Calculated properties

CoPd [R-3m], +1.5% uniaxial strain along [0001]
functional: MEAM (force field)
strain energy per atom: 2.929 meV atom⁻¹
σ_uniaxial (tensile > 0): 4.795 GPa

L12 Au3Pd [Pm-3m]
functional: r²SCAN
cell volume per atom: 17.1 Å3/atom

zinc metastannate (ZnSnO3) [R32, rhombohedral], under 10 GPa
functional: PBE+D3(BJ)
cell volume per atom: 11.2 Å3/atom

ordered Cd0.5Hg0.5Se [P3m1, trigonal]
functional: r²SCAN
remark: doubtful: it includes the strain energy of another functional's geometry
formation enthalpy: -0.49 eV per atom

B6N5Sb [Cm, monoclinic]
functional: GFN1-xTB (tight binding)
cell volume per atom: 7.8 Å3/atom

Mg2Zn4SSe5 [P3m1, trigonal], +1.6% (0001) biaxial strain
functional: DFT-LDA
strain energy per atom: 3.992 meV atom⁻¹
mean in-plane stress (negative in compression): 1.700 GPa

PbSi6C7 [R3m, rhombohedral], -1.5% (0001) biaxial strain, out-of-plane dimension fixed
functional: GGA-PBEsol
DOS near E_F (about ±0.4 eV): 0.043 states/eV per atom
strain energy per atom: 8.613 meV atom⁻¹
mean in-plane stress (negative in compression): -8.277 GPa

TaCr2MoN4 [Pmm2]
functional: SevenNet-0 (machine-learned potential)
cell volume per atom: 9.9 Å3/atom